{"compound": "Fe14CoSi (001)", "space_group": "#65", "method": "r2SCAN meta-GGA", "surface energy [J/m²]": 2.38}